Simulation summary

Formula	Space group	System	Method	Remark	Result
HfSiO4	I41/amd	Al migration by the interstitial mechanism, path: the lowest for long-range travel along one line, charge +3	hybrid DFT (HSE06)	not checked against measurements	lowest principal value of the migration dipole tensor, P_saddle − ⟨P_ground⟩ with the ground state averaged over its orientations (positive when it dilates the lattice) 0.5 eV; middle eigenvalue of ΔP = P_saddle − ⟨P_ground state⟩, with ⟨ ⟩ the average over orientations (positive for lattice expansion) 4.3 eV; largest eigenvalue of ΔP_ij = P_ij(saddle) − ⟨P_ij(ground state)⟩ averaged over orientations (positive for lattice expansion) 4.6 eV
clean Cu(111) surface	-	reaction [C4H10O3P]* + Ru(tmm)(CO)3 → [C4H10O3P]Ru(tmm)(CO)2* + CO (Ru(tmm)(CO)3 = tricarbonyl(trimethylenemethane)ruthenium) at a full inhibitor layer of butylphosphonic acid (bound by BuPO3H2 → PC4H10O3* + ½ H2; 5.4 per nm²), less one molecule per cell,, 1.48 nm² periodic slab, gas held at 10 Pa	transition-state theory on r²SCAN+rVV10	not checked against measurements; from a constrained structure, not a true saddle; the products lie above the transition state; the reference layer relaxed to a lower form; the top may be a constrained point on the way into the layer; with estimated vibrations	Arrhenius E_a of the reaction from the adsorbed state at 250 °C 2.69 eV; log10 of the attempt frequency for reaction from the adsorbed state in s⁻¹ at 250 °C 12.1; log10 of the rate constant from the adsorbed state in s⁻¹ at 250 °C -13.8; log10 of the reactive sticking coefficient at 250 °C -32.8
β-Si3N4	P63/m	-	rev-vdW-DF2	has imaginary modes	energy of a P31c polymorph relative to this structure 0.003 eV atom⁻¹
amorphous InGaZnO_x (In/Ga/Zn molar ratio 5/1/6)	-	O atom (bonded to 2 In and 2 Zn at 1.95 to 2.40 Å), undefected host, quenched structure no. 1	DFT (r2SCAN)	such values missed their lab check; a learned potential made the glass	C_Q (e²qQ/h) of ¹⁷O 4.19 MHz; quadrupole asymmetry parameter η 0.64
ZnO (zinc(II) oxide)	-	Liᵢ, under the most favourable growth conditions for the dopant, Δμ_Li = -1.38 eV relative to the elemental phase	r²SCAN with HSE06 band edges + a hydrogenic model with r²SCAN's band mass	a lower state may be missing; not checked against measurements	formation energy (charge 0, Fermi level at VBM) 0.95 eV
gaseous LaCl2Br⁺	-	doublet, cation of: bromodichlorolanthanum	ωB97X-D3(BJ)	-	La Hirshfeld charge 1.17 e; minimum Hirshfeld charge on a single Cl atom -0.20 e; maximum Cl partial atomic charge (Hirshfeld) -0.07 e; Br Hirshfeld charge 0.10 e; unpaired spin population on lanthanum from Hirshfeld analysis 0.01; lowest Hirshfeld spin population on a single Cl atom 0.00
one antimony atom on free-standing graphene with a double vacancy whose 4 edge atoms are replaced by oxygen	-	-	r²SCAN+rVV10	not checked against measurements; assumes that the spin changes freely	ΔE‡ for passage through the sheet, relative to the landing site 1.70 eV
monoclinic (P21/c) ZrO₂ with Gd on 12.5% and Ti on 6.25% of cation sites and compensating vacancies on 3.12% of O sites	-	unstressed, disorder represented by a single Zr₂₆Gd₄Ti₂O₆₂ quasirandom cell	DFT (PBEsol)	not checked against measurements	orientationally averaged ε_∞ 5.22
amorphous Ga2O3	-	O atom (bonded to 3 Ga at 1.85 to 1.89 Å), defect-free, quenched sample 4	LAK on r²SCAN geometries	such values missed their lab check; a learned potential made the glass	C_Q (e²qQ/h) of ¹⁷O 5.22 MHz
amorphous HfO₂ with a surface OH concentration of 6.7 per nm²	-	reaction O-Hf(NMe2)3* + H2O → O-Hf(NMe2)2(OH)* + HNMe2 (co-reactant's ligand exchange; following O-H* + Hf(NMe2)4 → O-Hf(NMe2)3* + HNMe2; the grafted Hf is bonded to one O and one OH of the surface), 1.19 nm² slab cell	rev-vdW-DF2//r²SCAN+rVV10	not checked against measurements; one patch of a glass that a learned potential made	precursor-state adsorption energy before reaction (negative = bound) -0.73 eV; reaction energy from separated reactants to separated products -0.84 eV; reaction energy excluding product desorption (separated reactants to adsorbed products) -1.28 eV; energy cost of desorbing the gaseous product from the surface 0.44 eV
amorphous In2O3	-	In atom (bonded to 4 O; 2.77 Å from the defect) at an O vacancy (charge +2; the missing O was bonded to 3 In; nearest metals In at 2.4 Å, In at 2.6 Å, In at 2.8 Å, In at 3.8 Å and In at 3.9 Å)	LAK on r²SCAN geometries	such values missed their lab check, which had only other elements; a learned potential made the glass	indium-115 quadrupolar coupling C_Q 401 MHz
clean Si(001)-2×1	-	band of the rock of GeH3 bonded to Si (mixed with the motion of the slab's own bonds; 2 modes per cell) at the reacting site after the step GeH4(g) → GeH3* + H* (at the two atoms of one dimer (bare Si and bare Si)), 2.4 nm² cell	r²SCAN+rVV10	not checked against measurements; this method's intensities are noisy on Si and Ge, and weak ones by twofold or more; the product may have lower forms	IR intensity per cell with the field normal to the surface 1.5 km/mol
gaseous RuCpMe	-	name: (cyclopentadienyl)(methyl)ruthenium	ωB97M-V//ωB97X-D3(BJ)	a ground state's spin is unsure	Ru(4d) character of the attached electron's orbital at the anion's equilibrium geometry 66 %; C(2p) character of the attached electron's orbital at the anion's equilibrium geometry 28 %; proportion of the additional electron's orbital in the relaxed negative ion not described by the free atoms' occupied shells 4 %; RMS radius of the excess-electron orbital in the relaxed anion 1.8 angstrom
Ir(CH₃C(O)CC(CH₃)O)* on Ir(211)	-	-	RPBE//rev-vdW-DF2	the same calculation in rev-vdW-DF2 missed its lab check	formation energy relative to Ir(s), CH₄(g), H₂O(g) and H₂(g) 6.57 eV
tetragonal ZrCuSi₂	P4/nmm, No. 129	at the r2SCAN equilibrium geometry	DFT (PBEsol)	-	ρ₀λ product along a (constant mean free path approximation) 13.5 ×10⁻¹⁶ Ω m²; ρ₀λ product along c (constant mean free path approximation) 22.8 ×10⁻¹⁶ Ω m²; ρ·λ (constant-MFP model, with ρ taken as 3/Tr σ) 15.6 ×10⁻¹⁶ Ω m²
Al3Sc	Pm-3m	Zr on Sc's site at the coherent twin boundary on (111)	RPBE on r²SCAN geometries	not checked against measurements; the reference site may not be converged	segregation energy at the site closest to the fault plane (negative = bound) 0.072 eV; minimum segregation energy among sites near the fault, negative if attractive 0.036 eV
amorphous InGaZnO_x (In/Ga/Zn molar ratio 2/2/1)	-	Zn atom (bonded to 5 O at 1.99 to 2.43 Å), undefected host, quenched structure no. 6	r²SCAN with semicore states	such values missed their lab check; a learned potential made the glass	C_Q (e²qQ/h) of ⁶⁷Zn -21.5 MHz
cubic NiSi₂ (nickel disilicide)	Fm-3m, No. 225	oxygen atoms inserted at random interstitial positions, defect-to-lattice-site ratio 5.8:100	r²SCAN on PBEsol geometries	not fully relaxed	Fermi-level DOS per atom 0.26 states/(eV atom)
cubic Al (aluminium)	Fm-3m, No. 225	B-N interstitial pair, 108-site supercell, pair separation 3.27 Å, 1 common host neighbor, B coordinated by 6 Al and N by 4 Al	PBEsol on rescaled r²SCAN geometries	not checked against measurements; takes r2SCAN's k-mesh correction, which is too large for this functional	binding energy (positive for attraction) 0.212 eV
clean Ru(0001) surface	-	tetrakis(dimethylamido)titanium adsorbed on a full inhibitor layer of bis(dimethylamino)dimethylsilane (bound by SiMe2(NMe2)2 → SiC6H17N2* + ½ H2; 1.9 per nm²), lateral cell area: 1.57 nm²	rev-vdW-DF2//r²SCAN+rVV10	not checked against measurements	molecular adsorption energy, E(surface + molecule) − E(surface) − E(molecule) -0.54 eV
the reaction Al(N(CH3)2)3* → Al(N(CH3)2)2* + N(CH3)2* on Al/Rh-terminated RhAl(110)	-	-	RPBE//rev-vdW-DF2	-	activation energy from the adsorbed reactant 0.45 eV; transition-state level on the energy profile, with the gas-phase reactant as zero -0.38 eV
OCH₃-functionalized (101) face of α-cristobalite SiO₂ (4.9 groups/nm²)	-	band of the symmetric C-H stretch of CH3 bonded to O (8 modes per cell), lateral cell size 1.6 nm²	rev-vdW-DF2	not checked against measurements	IR intensity per cell with the field normal to the surface 120 km/mol
bare, unpassivated (0001) surface of the α polymorph of Al₂O₃	-	Ti atom (bonded to 4 O, and to 3 O of the surface) of intact adsorbed Ti(OiPr)4, coverage = 0.73/nm2	r²SCAN on r²SCAN+rVV10 geometries	-	ground-state QTAIM charge of Ti 2.30 e
ZrO₂:Be (3.12 cat%) in the monoclinic P21/c phase with compensating V_O on 1.56% of sites	-	in-plane lattice fixed to the polar phase's (001) plane at -2% biaxial strain, most stable orientation of this phase, one Zr₃₁BeO₆₃ special quasirandom structure	DFT-LDA	not checked against measurements	tr(ε^S)/3 (static, relative) 18.6; static relative permittivity perpendicular to the film plane, strain held fixed, long axis along the normal and twofold axis lying in the plane 16.0; orientationally averaged ε_∞ 5.24; smallest principal component of the clamped static dielectric tensor 15.9; intermediate principal static dielectric constant at constant strain 19.7; highest principal static relative permittivity at constant strain 20.2